DFT results

At the DFT (PBEsol) level, the (10-10) facet of tungsten mononitride (WN) (No. 186) (10.0 Å thin film) shows a density of states within about 0.4 eV of the Fermi level of 0.602 states/eV per atom.
According to GFN1-xTB (tight binding), silicon incorporated on the carbon sublattice (SiC) in Ge7C (No. 215) (1 out of 4) has a density of states within about 0.4 eV of the Fermi level of 0.075 states/eV per atom.
At the DFT (PBEsol) level, HfRhGe (P-62m) shows a density of states within about 0.4 eV of the Fermi level of 0.584 states/eV per atom.
According to DFT (PBEsol), FeCoB2 (No. 11) has a density of states within about 0.4 eV of the Fermi level of 0.706 states/eV per atom, a spin polarisation near the Fermi level of -49.76 % and a largest spin moment on one atom of 0.979 μB.
According to DFT (r2SCAN), neutral interstitial phosphorus (P_i) in ZrCuSiP (No. 129) (cell size N_atoms = 32) has a density of states within about 0.4 eV of the Fermi level of 0.291 states/eV per atom.
At the DFT (PBE) level, PtPdSi (I-4m2) shows a density of states within about 0.4 eV of the Fermi level of 0.394 states/eV per atom.
According to DFT (LDA), arsenic incorporated on the sulfur sublattice (AsS) (next to 3 W) in TaWS2Se2 (No. 156) (-2.4% equibiaxial strain parallel to (0001), As doping level 12.5%) has a density of states within about 0.4 eV of the Fermi level of 0.505 states/eV per atom.
According to DFT (r2SCAN), Ag substituting for Ni in RuCoNi2Si8 (Cmmm) (1 in 4) has a density of states within about 0.4 eV of the Fermi level of 0.229 states/eV per atom.
According to DFT (PBE), a (100)-oriented IrPdSi2 surface (No. 31) (3.5 Å thin film) has a density of states within about 0.4 eV of the Fermi level of 0.594 states/eV per atom.
According to DFT (r2SCAN), germanium incorporated on the silicon sublattice (GeSi) in a sheet of SnSiTe (25% Ge substitution) has a density of states within about 0.4 eV of the Fermi level of 0.414 states/eV per atom.
At the DFT (PBE) level, CaPb (No. 123) shows a density of states within about 0.4 eV of the Fermi level of 0.480 states/eV per atom.
At the DFT (PBE) level, a sheet of ZrTiSe2Te2 shows a density of states within about 0.4 eV of the Fermi level of 0.334 states/eV per atom.